DFT-LDA run on Ca2IrO4 (space group Cmmm) finished: density of states within about 0.4 eV of the Fermi energy = 0.426 states/eV per atom